According to PBEsol, diffusion of the interstitial C along the Σ5 (310)[001] symmetric tilt grain boundary in fluorite CoSi2 (remark: not checked against measurements; the defect's lowest form includes an antisite, and might come apart; some host atoms leave their sites in the lowest form) has an excess migration barrier over bulk for the easiest direction of 0.06 eV and a migration barrier in the easiest direction minus the bulk's, plus the segregation energy of -1.01 eV.